Computed values

Task: estimate the HSE06 ΔSCF on r2SCAN+rVV10 geometries result for a surface Si atom (bonded to 3 Si, and to As of the adsorbate; 0.5 Å below the adsorbate-free surface's top heavy atom) beside intact adsorbed AsH3 on bare Si(100) p(2×2) surface with tilted dimers (coverage 0.85 per nm²) (remark: its lab check passed, but had no case like this; at best metastable, as a reacted form is lower).
Answer: Si 2p3/2 core-electron binding energy (CEBE) from the adsorbate-free substrate's vacuum level on a scale anchored to one measured line 104.95 eV and Si 2p3/2 relative binding energy (substrate line set to zero) 0.66 eV